DFT results

Formula  Symmetry  Case  Functional  Surface formation energy [J/m2]
double perovskite Ba2ScNbO6  Fm-3m  (110) surface  r²SCAN  1.33
Ti2Cr3Si  P6_3/mmc, No. 194  (0001) surface plane, no spin  r²SCAN  2.87
Na2Se2O7  P-1  (001) surface  r²SCAN  0.23
AgZn2AlTe4  I-42m  (110) surface  r2SCAN+rVV10  0.44